Simulation summary

According to B2GP-PLYP-D3(BJ)//ωB97X-D3(BJ), dissociative electron attachment to gas-phase W(CO)$_3$(N$_2$) producing W(CO)$_2$(N$_2$)⁻ and CO (remark: not checked against measurements) has a 0 K thermochemical threshold energy of 0.75 eV.